{"formula": "Au7InGa3Rh3O14", "sg": "P63", "xc": "r2SCAN meta-GGA", "magnetic moment [μ_B/atom]": 0.00}
{"formula": "orthorhombic LaO(O2)", "sg": "#59", "xc": "r2SCAN+rVV10", "remark": "the magnetic order is undecided", "maximum local magnetic moment [μ_B]": 0.33, "magnetization [T]": 0.22, "energy advantage of parallel spin alignment over the best alternative arrangement [meV per magnetic atom]": 0.0}
{"formula": "hexagonal Zr7Ti2O9", "sg": "#189", "xc": "r2SCAN+U", "shear elastic modulus [GPa]": 124, "elastic modulus [GPa]": 306}
{"formula": "(1 0 0) orthorhombic CsAsOF2 surface", "sg": "#19", "xc": "r2SCAN meta-GGA", "valence band maximum below the vacuum level [eV]": 5.33}
{"formula": "orthorhombic Hf3Be2C4", "sg": "#58", "xc": "r2SCAN meta-GGA", "magnetic moment [μ_B/atom]": 0.00}
{"formula": "In3Se2S2", "sg": "Imma", "xc": "r2SCAN meta-GGA", "shear elastic modulus [GPa]": 10, "elastic modulus [GPa]": 28}
{"formula": "cubic TiFe3Co8Al4", "sg": "#221", "xc": "phonons alone in PBEsol, with the spins held in order, at 300 K", "ρph(300 K) [μΩ cm]": 15.54}
{"formula": "(0 1 0) monoclinic Na3YBr6 surface", "sg": "#14", "xc": "r2SCAN meta-GGA", "surface energy σ [J m⁻²]": 0.19}